[HSE] Sr2NiO4 in Fd-3m: calculated band gap = 0.78 eV
[r²SCAN] GeMnTi in No. 189: Curie Weiss temperature = 647 K